First-principles data

Q: What does r²SCAN shifted to the HSE06 gap give for VO<sub>5</sub>P (P2<sub>1</sub>/c, No. 14)?
A: The direct absorption onset at α = 1 μm⁻¹ is 3.43 eV, the calculated optical absorption onset relative to E<sub>g</sub> is 0.16 eV, the direct absorption onset at α = 10 μm⁻¹ is 3.69 eV, the 589 nm absorption coefficient due to k-conserving transitions is 0.00 per μm and the maximum theoretical PV efficiency for a 0.5-micrometer-thick absorber (direct absorption only) is 1.6 %.

Task: estimate the r²SCAN result for Ni<sub>3</sub>Te<sub>2</sub> (R32, No. 155).
Answer: interband imaginary permittivity ε″ at 0.5 eV 44, interband imaginary permittivity ε″ at 0.75 eV 54, interband imaginary permittivity ε″ at 1 eV 45, interband imaginary permittivity ε″ at 1.25 eV 30, interband imaginary permittivity ε″ at 1.5 eV 30 and interband imaginary permittivity ε″ at 2 eV 16

Task: estimate the r²SCAN result for Zn<sub>8</sub>Sc (I4/mmm, No. 139).
Answer: Sc 3d partial density of states at the Fermi level per eV per Sc atom 0.86 and Zn 3d partial density of states at the Fermi level per eV per Zn atom 0.008

Task: estimate the r²SCAN result for GaScSr<sub>2</sub>O<sub>5</sub> (Cmc2<sub>1</sub>, No. 36).
Answer: calculated E<sub>g</sub> (direct) 3.88 eV